Simulation summary

| formula | symmetry | theory | enthalpy of mixing ΔH_mix with respect to pure Fd-3m silicon and Fd-3m tin [meV atom⁻¹] |
|---|---|---|---|
| SnSi | F-43m | LAK | 188.3 |